r2SCAN with spin–orbit coupling gives YbAl2As2O7 in R32 a valence spin splitting of 0.00 meV and a conduction spin splitting of 17 meV. r2SCAN with spin–orbit coupling gives TlGeSbO6 in P-31c a valence spin splitting of 0.00 meV, a valence spin splitting coefficient α of 0.00 eV Å, a conduction spin splitting of 0.00 meV and a conduction spin splitting coefficient α of 0.00 eV Å. r2SCAN with spin–orbit coupling gives Ca2SiO4 in P21/c a valence spin splitting of 0.00 meV, a valence spin splitting coefficient α of 0.00 eV Å, a conduction spin splitting of 0.00 meV and a conduction spin splitting coefficient α of 0.00 eV Å. r2SCAN with spin–orbit coupling predicts that Cs2RbBr3 in P-3m1 has a valence spin splitting of 0.00 meV, a valence spin splitting coefficient α of 0.00 eV Å, a conduction spin splitting of 0.00 meV and a conduction spin splitting coefficient α of 0.00 eV Å. r2SCAN with spin–orbit coupling predicts that Sr2CaV2O8 in R-3m has a valence spin splitting of 0.00 meV, a valence spin splitting coefficient α of 0.00 eV Å, a conduction spin splitting of 0.00 meV and a conduction spin splitting coefficient α of 0.00 eV Å. r2SCAN with spin–orbit coupling predicts that Ca2ScGaS5 in Cmc21 has a valence spin splitting of 0.00 meV, a valence spin splitting coefficient α of 0.06 eV Å and a conduction spin splitting of 0.00 meV. r2SCAN with spin–orbit coupling predicts that C7H4OCl2 in P21 has a valence spin splitting of 0.00 meV and a conduction spin splitting of 0.00 meV. r2SCAN with spin–orbit coupling predicts that Ag2ScF5 in Pnma has a valence spin splitting of 0.00 meV, a valence spin splitting coefficient α of 0.00 eV Å, a conduction spin splitting of 0.00 meV and a conduction spin splitting coefficient α of 0.00 eV Å. r2SCAN with spin–orbit coupling predicts that Ag2AuGaF6 in C2/m has a valence spin splitting of 0.00 meV, a valence spin splitting coefficient α of 0.00 eV Å, a conduction spin splitting of 0.00 meV and a conduction spin splitting coefficient α of 0.00 eV Å. r2SCAN with spin–orbit coupling gives BaP2TeO8 in C2/m a valence spin splitting of 0.00 meV, a valence spin splitting coefficient α of 0.00 eV Å, a conduction spin splitting of 0.00 meV and a conduction spin splitting coefficient α of 0.00 eV Å. r2SCAN with spin–orbit coupling gives C6H15Cl3N3P3 in P-1 a valence spin splitting of 0.00 meV, a valence spin splitting coefficient α of 0.00 eV Å, a conduction spin splitting of 0.00 meV and a conduction spin splitting coefficient α of 0.00 eV Å. r2SCAN with spin–orbit coupling predicts that Al2SnBr8 in C2/m has a valence spin splitting of 0.00 meV, a valence spin splitting coefficient α of 0.00 eV Å, a conduction spin splitting of 0.00 meV and a conduction spin splitting coefficient α of 0.00 eV Å. r2SCAN with spin–orbit coupling gives RbBiBr4 in C2/c a valence spin splitting of 0.00 meV, a valence spin splitting coefficient α of 0.00 eV Å, a conduction spin splitting of 0.00 meV and a conduction spin splitting coefficient α of 0.00 eV Å. r2SCAN with spin–orbit coupling predicts that Sr4AsPCl2 in P2/m has a valence spin splitting of 0.00 meV, a valence spin splitting coefficient α of 0.00 eV Å, a conduction spin splitting of 0.00 meV and a conduction spin splitting coefficient α of 0.00 eV Å. r2SCAN with spin–orbit coupling gives C12H12CdO6 in C2/c a valence spin splitting of 0.00 meV, a valence spin splitting coefficient α of 0.00 eV Å, a conduction spin splitting of 0.00 meV and a conduction spin splitting coefficient α of 0.00 eV Å. r2SCAN with spin–orbit coupling predicts that C9H16O in P31 has a valence spin splitting of 1 meV and a conduction spin splitting of 0.00 meV.